Within r²SCAN, chalcopyrite zinc tin diphosphide (ε$_{biax}$ = -1% in the (001) plane) is found to have a median photon energy hν for optical transitions of 4.364 eV, an E$_{strain}$ of 1.751 meV/atom and a mean in-plane normal stress in the tension-positive convention of -1.211 GPa. double perovskite tricalcium tungstate (uniaxial strain ∥ [100]: +2.4%, transverse dimensions constant) was studied in r²SCAN, where its median photon energy hν for optical transitions equals 8.213 eV, its E$_{strain}$ equals 4.594 meV/atom and its uniaxial tensile stress (negative in compression) equals 5.074 GPa. Al$_2$TaNbO$_8$ [P2, monoclinic] was studied in r²SCAN, where its median photon energy hν for optical transitions equals 8.892 eV. Within SCAN, CaTi$_2$O$_5$ [P$\bar{1}$, triclinic] (lattice parameters set to CaGe$_2$O$_5$ values) is found to have a median photon energy hν for optical transitions of 7.232 eV. Within r2SCAN+D3(BJ), HfZrS$_6$ [Pm, monoclinic] is found to have a median photon energy hν for optical transitions of 5.618 eV. ordered CdS0.25Se0.25Te0.5 [I-42m] was studied in r²SCAN, where its median photon energy hν for optical transitions equals 5.122 eV. Within LAK, Ba$_4$Al$_2$Ge$_2$AsP [Pm, monoclinic] is found to have a median photon energy hν for optical transitions of 2.313 eV. Within HSE06, Cu2ZnSiTe4 [P1] is found to have a median photon energy hν for optical transitions of 4.350 eV. caesium germanium bromide (CsGeBr$_3$) [P4/mmm, tetragonal] was studied in PBEsol, where its median photon energy hν for optical transitions equals 2.991 eV. Within HLE16, delafossite silver aluminum oxide [R$\bar{3}$m, rhombohedral] (uniaxial strain ∥ [11$\bar{2}$0]: +1.5%, transverse dimensions constant) is found to have a median photon energy hν for optical transitions of 6.635 eV. Within r²SCAN, CdSc$_2$SnO$_6$ [R3, rhombohedral] ([0001] axis strained uniaxially by -1%) is found to have a median photon energy hν for optical transitions of 8.331 eV, an E$_{strain}$ of 0.774 meV/atom and a uniaxial tensile stress (negative in compression) of -1.748 GPa. Bi$_2$AlS$_4$I [C2/m, monoclinic] (+2% (001) biaxial strain, out-of-plane dimension fixed) was studied in PBEsol, where its median photon energy hν for optical transitions equals 3.711 eV, its E$_{strain}$ equals 6.004 meV/atom and its mean in-plane normal stress in the tension-positive convention equals 1.874 GPa.